## O vacancy with added 2 H near the interface of amorphous Al2O3 on ZnO(11-20), z = 0.5 Å into amorphous Al2O3, with z = 0 at interface 1
DFT-r2SCAN results
remark: one site in one model; shallow levels aren't counted; the passivant doesn't stay bonded at the defect
stable charge state at the VBM of ZnO: 4 e
q(EF = E_CBM), ZnO: 2 e